Computed values

compound	case	method	remark	alloy formation energy referenced to the corresponding InS and GaS sheets [meV/atom]
GaIn2S3	isolated sheet	PBEsol	doubtful: the cell and its end members may not have kept one structure	6.031